Computed values

Q: What does PET-OMAD-S (machine-learned potential) give for Sn4PbGeS6 (space group C2/m) (remark: without LO-TO splitting)?
A: The highest phonon wavenumber at q = 0 (without LO–TO splitting) is 240 1/cm.

Task: estimate the PBEsol result for HfZrMo4N6 (space group P312) (-0.5% (0001) biaxial strain).
Answer: mean atomic volume 10 Å3/atom

Task: estimate the PET-MAD-S 1.6 (machine-learned potential) result for Nb2Mo3 (space group I4/mmm).
Answer: mean atomic volume 17 Å3/atom

Q: What does PBEsol give for Pb2SnSe3 (space group Immm) (remark: without LO-TO splitting)?
A: The highest phonon wavenumber at q = 0 (without LO–TO splitting) is 134 1/cm.